Computed values

Compound, System, Method, Remark, Result
Ca in place of Al at the 180° domain wall on (21-30) in wurtzite AlN, "an IDB* with a kink every 2½ cells, whose step moves those kinks, charge -1, one defect per 82 Å² of wall", PBEsol on r²SCAN+rVV10 geometries, "not checked against measurements; uncorrected for its images' field, which can attract the wall", "activation energy of the single wall step that crosses the defect, taken in the easier direction 0.740 eV; energy barrier for the DW to step through the point defect, hard direction of motion 0.773 eV; maximum cumulative energy rise as the domain wall passes the defect, easier direction 1.199 eV; overall energy barrier for the domain wall to pass the defect, harder direction 1.226 eV"
wurtzite AlN with Hf replacing Al at the 180° domain wall on (11-20), "armchair inversion domain wall, charge state q = +1, areal defect density 1/(107 Å²), flat-wall motion", r²SCAN+rVV10, "not checked against measurements; uncorrected for its images' field, which can attract the wall", "activation energy of the single wall step that crosses the defect, taken in the easier direction 1.778 eV; energy barrier for the DW to step through the point defect, hard direction of motion 1.779 eV; maximum cumulative energy rise as the domain wall passes the defect, easier direction 2.072 eV; overall energy barrier for the domain wall to pass the defect, harder direction 2.072 eV"
Be in place of Al at the 180° domain wall on (10-10) in wurtzite AlN, "the zigzag inversion boundary IDB*, charge -1, one defect per 93 Å² of wall, wall moving held flat", PBEsol on r²SCAN+rVV10 geometries, "not checked against measurements; uncorrected for its images' field, which can attract the wall", "activation energy of the single wall step that crosses the defect, taken in the easier direction 2.574 eV; energy barrier for the DW to step through the point defect, hard direction of motion 2.747 eV; maximum cumulative energy rise as the domain wall passes the defect, easier direction 3.011 eV; overall energy barrier for the domain wall to pass the defect, harder direction 3.011 eV"
"wurtzite AlN, 180° DW, (10-10) wall plane, V_N at the wall", "zigzag inversion domain boundary (IDB*), charge state q = +1, one defect per 185 Å² of wall, planar wall motion", r²SCAN+rVV10, "not checked against measurements; uncorrected for its images' field, which can attract the wall", "activation energy of the single wall step that crosses the defect, taken in the easier direction 5.304 eV; energy barrier for the DW to step through the point defect, hard direction of motion 5.562 eV; maximum cumulative energy rise as the domain wall passes the defect, easier direction 6.263 eV; overall energy barrier for the domain wall to pass the defect, harder direction 6.274 eV"
proton bound to O at the 180° domain wall on (100) in tetragonal PbTiO3, "film lattice parameters a and b pinned to SrTiO3, defect charge +1, on site (0, 0.5, 0.5) of the non-polar prototype cell, one defect in every 65 Å² of wall plane, wall held planar throughout its motion", HSE06 on r²SCAN+rVV10 geometries, "not checked against measurements; uncorrected for its images' field, which can attract the wall; may not be converged with the cell's length", "activation energy of the single wall step that crosses the defect, taken in the easier direction 0.341 eV; energy barrier for the DW to step through the point defect, hard direction of motion 0.521 eV; maximum cumulative energy rise as the domain wall passes the defect, easier direction 0.623 eV; overall energy barrier for the domain wall to pass the defect, harder direction 0.630 eV"
La substituting for Hf at the 180° domain wall on (100) in ferroelectric orthorhombic (Pca2_1) HfO2, "with the tetragonal pattern reversed and the polar layers in register, charge -1, defect at (0, 0, 0) of the non-polar parent's cell, one defect per 51 Å² of wall, wall moving with oxygen crossing the cation plane", HSE06 on r²SCAN+rVV10 geometries, "not checked against measurements; uncorrected for its images' field, which can attract the wall", "activation energy of the single wall step that crosses the defect, taken in the easier direction 0.060 eV; energy barrier for the DW to step through the point defect, hard direction of motion 0.365 eV; maximum cumulative energy rise as the domain wall passes the defect, easier direction 0.538 eV; overall energy barrier for the domain wall to pass the defect, harder direction 0.589 eV"
Al substituting for Ti at the 180° domain wall on (100) in tetragonal PbTiO3, "film lattice parameters a and b pinned to SrTiO3, defect charge -1, on site (0.5, 0.5, 0.5) of the non-polar prototype cell, one defect in every 65 Å² of wall plane, wall held planar throughout its motion", HSE06 on r²SCAN+rVV10 geometries, "not checked against measurements; uncorrected for its images' field, which can attract the wall; may not be converged with the cell's length", "activation energy of the single wall step that crosses the defect, taken in the easier direction 0.293 eV; energy barrier for the DW to step through the point defect, hard direction of motion 0.294 eV; maximum cumulative energy rise as the domain wall passes the defect, easier direction 0.539 eV; overall energy barrier for the domain wall to pass the defect, harder direction 0.540 eV"
K substituting for Pb at the 180° domain wall on (100) in tetragonal PbTiO3, "film lattice parameters a and b pinned to SrTiO3, defect charge -1, on site (0, 0, 0) of the non-polar prototype cell, one defect in every 65 Å² of wall plane, wall held planar throughout its motion", r²SCAN on r²SCAN+rVV10 geometries, "not checked against measurements; uncorrected for its images' field, which can attract the wall", "activation energy of the single wall step that crosses the defect, taken in the easier direction 0.252 eV; energy barrier for the DW to step through the point defect, hard direction of motion 0.400 eV; maximum cumulative energy rise as the domain wall passes the defect, easier direction 0.509 eV; overall energy barrier for the domain wall to pass the defect, harder direction 0.510 eV"
Ta in place of Hf paired with N in place of O at the 180° domain wall on (010) in polar orthorhombic (Pca21) HfO2, "wall without tetragonal-mode reversal or polar-layer shift, moving with O kept inside its metal tetrahedron, one q = 0 complex per 53 Å² of wall, located at (0, 0, 0) and (0.25, -0.25, 0.25) in the non-polar parent cell, 3-fold O site", PBEsol on r²SCAN+rVV10 geometries, not checked against measurements, "activation energy of the single wall step that crosses the defect, taken in the easier direction 0.047 eV; energy barrier for the DW to step through the point defect, hard direction of motion 0.228 eV; maximum cumulative energy rise as the domain wall passes the defect, easier direction 0.335 eV; overall energy barrier for the domain wall to pass the defect, harder direction 0.793 eV; total barrier to moving the same area of domain wall with no defect present 0.234 eV"
Y substituting for Hf at the 180° domain wall on (100) in ferroelectric orthorhombic (Pca2_1) HfO2, "tetragonal mode preserved across the wall, polar layers in registry, charge state -1, defect at (0, 0, 0) in the nonpolar parent cell, one defect per 51 Å² of wall, wall motion with O remaining inside its cation tetrahedron", r²SCAN on r²SCAN+rVV10 geometries, "not checked against measurements; the fixed cell favours places midway through a step; depends on the cell's width; uncorrected for its images' field, which can attract the wall", "activation energy of the single wall step that crosses the defect, taken in the easier direction 0.047 eV; energy barrier for the DW to step through the point defect, hard direction of motion 0.050 eV; maximum cumulative energy rise as the domain wall passes the defect, easier direction 0.400 eV; overall energy barrier for the domain wall to pass the defect, harder direction 0.405 eV"
wurtzite AlN with Sc replacing Al at the 180° domain wall on (21-30), "+2% biaxial basal-plane strain, IDB* whose step shifts kinks spaced 2½ cells apart, defect in charge state 0, 82 Å² of boundary per defect", r²SCAN on r²SCAN+rVV10 geometries, not checked against measurements, "activation energy of the single wall step that crosses the defect, taken in the easier direction 0.674 eV; energy barrier for the DW to step through the point defect, hard direction of motion 0.682 eV; maximum cumulative energy rise as the domain wall passes the defect, easier direction 0.963 eV; overall energy barrier for the domain wall to pass the defect, harder direction 1.025 eV; total barrier to moving the same area of domain wall with no defect present 0.843 eV"
Sc substituting for Hf at the 180° domain wall on (100) in ferroelectric orthorhombic (Pca2_1) HfO2, "with the tetragonal pattern reversed and the polar layers in register, charge -1, defect at (0, 0, 0) of the non-polar parent's cell, one defect per 51 Å² of wall, wall moving with oxygen crossing the cation plane", PBEsol on r²SCAN+rVV10 geometries, "not checked against measurements; uncorrected for its images' field, which can attract the wall", "activation energy of the single wall step that crosses the defect, taken in the easier direction 0.054 eV; energy barrier for the DW to step through the point defect, hard direction of motion 0.213 eV; maximum cumulative energy rise as the domain wall passes the defect, easier direction 0.212 eV; overall energy barrier for the domain wall to pass the defect, harder direction 0.217 eV"
polar orthorhombic Pca2₁ HfO2 with an O vacancy at the 180° domain wall on (010), "DW type: tetragonal pattern conserved with no polar-layer offset, charge: 0, defect position in nonpolar parent cell: (0.25, 0.25, 0.25), site: 4-fold O, DW area per defect: 53 Å², DW motion: O stays in its cation tetrahedron", r²SCAN+rVV10, not checked against measurements, "activation energy of the single wall step that crosses the defect, taken in the easier direction 0.229 eV; energy barrier for the DW to step through the point defect, hard direction of motion 0.306 eV; maximum cumulative energy rise as the domain wall passes the defect, easier direction 0.318 eV; overall energy barrier for the domain wall to pass the defect, harder direction 0.319 eV; total barrier to moving the same area of domain wall with no defect present 0.264 eV"
scandium replacing aluminum paired with oxygen replacing nitrogen at the 180-degree domain wall on (21-30) in wurtzite AlN, "IDB* structure, kink-kink separation 2.5 cells, kink-mediated wall motion using the existing kinks, charge q = +1, defect at (0.333, 0.667, 0) + (0.333, 0.667, -0.5) in nonpolar-parent fractional coordinates, areal density 1/(82 Å²) on the wall", r²SCAN+rVV10, "not checked against measurements; uncorrected for its images' field, which can attract the wall", "activation energy of the single wall step that crosses the defect, taken in the easier direction 0.603 eV; energy barrier for the DW to step through the point defect, hard direction of motion 0.774 eV; maximum cumulative energy rise as the domain wall passes the defect, easier direction 1.241 eV; overall energy barrier for the domain wall to pass the defect, harder direction 1.408 eV"
wurtzite GaN with B replacing Ga at the 180° domain wall on (21-30), "IDB*, kink density 1 per 2.5 cells, wall displacement via kink migration, charge 0, wall coverage one defect per 87 Å²", PBEsol on r²SCAN+rVV10 geometries, not checked against measurements, "activation energy of the single wall step that crosses the defect, taken in the easier direction 1.041 eV; energy barrier for the DW to step through the point defect, hard direction of motion 1.042 eV; maximum cumulative energy rise as the domain wall passes the defect, easier direction 1.343 eV; overall energy barrier for the domain wall to pass the defect, harder direction 1.343 eV; total barrier to moving the same area of domain wall with no defect present 1.095 eV"
Ga substituting for Zr at the 180° domain wall on (010) in ferroelectric orthorhombic (Pca2_1) ZrO2, "tetragonal order reversed and polar layers in registry across the DW (local Pbca structure), defect charge -1, site (0, 0, 0) of the nonpolar reference cell, 1 defect/54 Å² of DW, DW propagation by O displacement across the cation plane", r²SCAN on r²SCAN+rVV10 geometries, "not checked against measurements; uncorrected for its images' field, which can attract the wall", "activation energy of the single wall step that crosses the defect, taken in the easier direction 0.624 eV; energy barrier for the DW to step through the point defect, hard direction of motion 0.826 eV; maximum cumulative energy rise as the domain wall passes the defect, easier direction 0.902 eV; overall energy barrier for the domain wall to pass the defect, harder direction 0.905 eV"